{"formula": "InNbSn", "sg": "Cmcm", "xc": "HSE", "volume per atom [A^3/atom]": 20.6}
{"formula": "BeB2C2", "sg": "Pnnm", "xc": "revTPSS", "volume per atom [A^3/atom]": 7.4}
{"formula": "Ge2PtSe6", "sg": "C2/m", "xc": "rVV10", "volume per atom [A^3/atom]": 23.0}
{"formula": "Nb5Ti", "sg": "Cmmm", "case": "at a pressure of 7.5 GPa", "xc": "GGA-PBEsol", "volume per atom [A^3/atom]": 16.6}
{"formula": "Nb2Ru", "sg": "P-3m1", "xc": "optB88-vdW", "volume per atom [A^3/atom]": 16.6}
{"formula": "fluorine (F)", "sg": "Cmce", "case": "at a pressure of 1 GPa", "xc": "rVV10", "volume per atom [A^3/atom]": 12.3}
{"formula": "AuBr2Cl2K2", "sg": "Cmmm", "xc": "PET-OMAD-S (machine-learned potential)", "volume per atom [A^3/atom]": 30.5}
{"formula": "AlOs3", "sg": "Fm-3m", "xc": "GGA-PBEsol", "volume per atom [A^3/atom]": 14.0}
{"formula": "BIn2P3", "sg": "I-4m2", "case": "-3% uniaxial strain parallel to [001]", "xc": "TPSS", "volume per atom [A^3/atom]": 20.5}
{"formula": "BeHg2Zn2Se5", "sg": "I-4m2", "xc": "PET-OMAD-S+D3(BJ) (machine-learned potential)", "volume per atom [A^3/atom]": 22.7}
{"formula": "CaClSTl", "sg": "R3m", "xc": "r²SCAN+rVV10+SOC", "volume per atom [A^3/atom]": 27.4}
{"formula": "CGe3Si4", "sg": "P-43m", "xc": "r²SCAN", "volume per atom [A^3/atom]": 18.0}
{"formula": "CdSnS2", "sg": "C2/m", "xc": "r²SCAN", "volume per atom [A^3/atom]": 22.4}
{"formula": "Ag5Cu3", "sg": "P4/mmm", "case": "+1.5% uniaxial strain parallel to [110]", "xc": "GGA-PBEsol", "volume per atom [A^3/atom]": 14.7}
{"formula": "cesium tantalate (CsTaO3)", "sg": "Cmmm", "xc": "SevenNet-l3i5 (machine-learned potential)", "volume per atom [A^3/atom]": 15.2}
{"formula": "Al2As3In", "sg": "Imm2", "case": "at a pressure of 2 GPa", "xc": "r²SCAN", "volume per atom [A^3/atom]": 23.9}